crystal  symmetry  theory  d$_{NN}$(Po–F) [Å]  d$_{NN}$(Po–Cl) [Å]
PoCl$_{3}$F  No. 12  r2SCAN+rVV10  2.18  2.42